DFT results

rhombohedral Fe2H3Y (R-3m, #166) by r²SCAN → formation energy -0.22 eV/atom
monoclinic BaS2Sn (P21/c, #14) by r2SCAN+rVV10 → formation energy -1.45 eV/atom
cubic F6GaRb2Sc (Fm-3m, #225) by r²SCAN → formation energy -3.23 eV/atom
NaAcTc2O6 (Pmn21) by r2SCAN+rVV10 → formation energy -2.35 eV/atom
tetragonal H11Na2Ta4W5 (I4mm, #107) by r²SCAN → formation energy -0.06 eV/atom
TcCoNi (Pnma) by PBEsol → formation energy -0.05 eV/atom
orthorhombic Br12Cs4Mn3 (Cmmm, #65) by r2SCAN+U → formation energy -1.49 eV/atom
tetragonal Al3CuY (I4mm, #107) by PBE → formation energy -0.45 eV/atom